Computed values

CoAl2SO8 (space group Cmmm), +1.6% biaxial strain in the (001) plane; PBEsol; atomic volume 8.7 A^3/atom
AlMo2Ti3 (space group P4/mmm), external pressure of 12 GPa; PBEsol; atomic volume 14.6 A^3/atom